Simulation summary

Compound  Method  Shortest C-H bond length [angstrom]  r_max(C–H) [angstrom]  Smallest C-C internuclear separation [angstrom]  Upper end of the C-C bond length range [angstrom]  d_C-O [angstrom]
gaseous CHCCHCCO  PBE0-D3(BJ)  1.060  1.09  1.200  1.41  1.16